First-principles data

crystal & symmetry & method & result \\
\hline
FePt$_{12}$Sn$_{3}$ & P4/mmm & r2SCAN & average net Bader charge per Fe atom 1.08 e; average net Bader charge per Pt atom -0.40 e; average net Bader charge per Sn atom 1.24 e \\
La3Pd3Ga & C2/m & r2SCAN & average net Bader charge per La atom 1.38 e; average net Bader charge per Pd atom -1.32 e; average net Bader charge per Ga atom -0.18 e \\
IrPd2Bi4 & C2/m & r2SCAN & average net Bader charge per Ir atom -0.78 e; average net Bader charge per Pd atom -0.46 e; average net Bader charge per Bi atom 0.42 e \\
MgMnTe2 & P-4m2 & r2SCAN+rVV10 & average net Bader charge per Mg atom 1.60 e; average net Bader charge per Mn atom 0.98 e; average net Bader charge per Te atom -1.29 e \\
LaAgSi & P63mc & r2SCAN & average net Bader charge per La atom 1.60 e; average net Bader charge per Ag atom -0.65 e; average net Bader charge per Si atom -0.95 e \\
Mg$_{2}$NiPd & P4/mmm & r2SCAN & average net Bader charge per Mg atom 1.57 e; average net Bader charge per Ni atom -1.32 e; average net Bader charge per Pd atom -1.82 e \\
ZnAl$_{4}$S$_{7}$ & Pmn2$_{1}$ & r2SCAN+rVV10 & average net Bader charge per Zn atom 0.96 e; average net Bader charge per Al atom 2.35 e; average net Bader charge per S atom -1.48 e \\
NaAg$_{3}$Br$_{4}$ & I$\bar{4}$2m & r2SCAN+rVV10 & average net Bader charge per Na atom 0.87 e; average net Bader charge per Ag atom 0.48 e; average net Bader charge per Br atom -0.58 e \\
SrSnTeSe & Pmm2 & r2SCAN+rVV10 & average net Bader charge per Sr atom 1.48 e; average net Bader charge per Sn atom 0.80 e; average net Bader charge per Te atom -1.20 e; average net Bader charge per Se atom -1.08 e \\
C$_{7}$H$_{12}$NO$_{5}$P & P$\bar{1}$ & r2SCAN+rVV10 & average net Bader charge per C atom 0.17 e; average net Bader charge per H atom 0.28 e; average net Bader charge per P atom 3.87 e; average net Bader charge per O atom -1.44 e; average net Bader charge per N atom -1.20 e \\
C$_{22}$H$_{20}$N$_{4}$O$_{6}$ & P$\bar{1}$ & r2SCAN+rVV10 & average net Bader charge per C atom 0.41 e; average net Bader charge per H atom 0.18 e; average net Bader charge per O atom -1.25 e; average net Bader charge per N atom -1.32 e \\
Cu$_{3}$GeSeS$_{3}$ & Cm & r2SCAN & average net Bader charge per Cu atom 0.56 e; average net Bader charge per Ge atom 1.23 e; average net Bader charge per Se atom -0.57 e; average net Bader charge per S atom -0.78 e \\
Pd₃CeBa₄O₁₂ & C2/m, monoclinic & r2SCAN & average net Bader charge per Ba atom 1.62 e; average net Bader charge per Ce atom 2.30 e; average net Bader charge per Pd atom 1.43 e; average net Bader charge per O atom -1.09 e \\
Ca$_{2}$LaNi$_{9}$ & R$\bar{3}$m & r2SCAN & average net Bader charge per Ca atom 1.26 e; average net Bader charge per La atom 1.41 e; average net Bader charge per Ni atom -0.44 e \\
Ca$_{3}$NiSi$_{2}$ & Pnma & r2SCAN & average net Bader charge per Ca atom 1.34 e; average net Bader charge per Ni atom -0.93 e; average net Bader charge per Si atom -1.55 e \\
Mg6NbGa12 & R-3 & r2SCAN & average net Bader charge per Mg atom 1.51 e; average net Bader charge per Nb atom 0.73 e; average net Bader charge per Ga atom -0.82 e \\
PrPtSn & P$\bar{6}$2m & r2SCAN & average net Bader charge per Pr atom 1.57 e; average net Bader charge per Pt atom -1.58 e; average net Bader charge per Sn atom 0.02 e \\
RbEu$_{3}$F$_{10}$ & Fm$\bar{3}$m & r2SCAN & average net Bader charge per Rb atom 0.92 e; average net Bader charge per Eu atom 2.33 e; average net Bader charge per F atom -0.79 e \\
Y$_{3}$Ir$_{2}$Sn$_{3}$ & Cmcm & r2SCAN & average net Bader charge per Y atom 1.69 e; average net Bader charge per Ir atom -1.86 e; average net Bader charge per Sn atom -0.46 e \\
Sc2Pd4Al3 & Cmce & r2SCAN & average net Bader charge per Sc atom 1.65 e; average net Bader charge per Pd atom -2.03 e; average net Bader charge per Al atom 1.61 e \\
Sr$_{2}$Pt$_{2}$Au & C2/c & r2SCAN & average net Bader charge per Sr atom 1.38 e; average net Bader charge per Pt atom -1.01 e; average net Bader charge per Au atom -0.75 e \\
BaAgCuCl$_{5}$ & C2/c & r2SCAN+U+rVV10 & average net Bader charge per Ag atom 0.72 e; average net Bader charge per Ba atom 1.64 e; average net Bader charge per Cu atom 0.85 e; average net Bader charge per Cl atom -0.64 e \\
MgFeCrO4 & P4122 & r2SCAN+U & average net Bader charge per Mg atom 1.75 e; average net Bader charge per Fe atom 1.91 e; average net Bader charge per Cr atom 1.86 e; average net Bader charge per O atom -1.38 e \\
La2IrIn8 & P4/mmm & r2SCAN & average net Bader charge per La atom 1.24 e; average net Bader charge per Ir atom -1.36 e; average net Bader charge per In atom -0.14 e \\